Task: estimate the r²SCAN+U result for monoclinic K2Mn2TeO6 (space group C2/m, no. 12).
Answer: density 4.21 g cm⁻³

Q: What does HSE06 give for tetragonal LiTlZn2S4 (space group I-4, no. 82)?
A: The calculated Eg^dir is 2.19 eV.